Calculated properties

| formula | system | method | remark | electron impact energy at maximum σ<sub>ion</sub> [eV] |
|---|---|---|---|---|
| gaseous (SiCl3)2O | name: hexachlorodisiloxane | binary-encounter-Bethe (BEB) theory on G0W0 levels//ωB97X-D3(BJ) | not checked against measurements | 72 |
| gaseous CH2=NH | name: methanimine | binary-encounter-Bethe (BEB) theory on G0W0 levels//ωB97X-D3(BJ) | not checked against measurements | 79 |
| gaseous GaCl3(NMe3) | name: trichloro(trimethylamine)gallium | binary-encounter-Bethe (BEB) theory on G0W0 levels//ωB97X-D3(BJ) | not checked against measurements | 74 |
| gaseous Zn(OH)2 | name: dihydroxozinc | binary-encounter-Bethe (BEB) theory on G0W0 levels//ωB97X-D3(BJ) | not checked against measurements | 105 |
| gaseous As(NMe2)2 | name: bis(dimethylamido)arsenic | binary-encounter-Bethe (BEB) theory on G0W0 levels//ωB97X-D3(BJ) | not checked against measurements | 70 |
| gaseous BiH3 | name: bismuth trihydride | binary-encounter-Bethe (BEB) theory on G0W0 levels//ωB97X-D3(BJ) | not checked against measurements | 52 |
| gaseous GeHCl2 | name: dichlorogermyl radical | binary-encounter-Bethe (BEB) theory on G0W0 levels//ωB97X-D3(BJ) | not checked against measurements | 64 |
| gaseous OPh | name: phenoxyl radical | binary-encounter-Bethe (BEB) theory on G0W0 levels//ωB97X-D3(BJ) | not checked against measurements | 78 |
| gaseous AlMe2(NMe2) | name: (dimethylamido)dimethylaluminium | binary-encounter-Bethe (BEB) theory on G0W0 levels//ωB97X-D3(BJ) | not checked against measurements | 70 |
| gaseous SiCl2(NH2) | name: amidodichlorosilicon | binary-encounter-Bethe (BEB) theory on G0W0 levels//ωB97X-D3(BJ) | not checked against measurements | 68 |
| gaseous Bi(NH2)3 | name: triamidobismuth | binary-encounter-Bethe (BEB) theory on G0W0 levels//ωB97X-D3(BJ) | not checked against measurements | 69 |
| gaseous Sn(NHMe)(NEtMe) | name: (ethylmethylamido)(methylamido)tin | binary-encounter-Bethe (BEB) theory on G0W0 levels//ωB97X-D3(BJ) | not checked against measurements | 68 |